{"formula": "rhombohedral ScInAl2O6", "sg": "R3", "case": "under biaxial strain of -2% in the (11-20) plane", "xc": "MACE-MPA-0 (machine-learned potential)", "strain-induced change in total energy [meV per atom]": 8.039, "mean biaxial stress (tension positive) [GPa]": -6.432}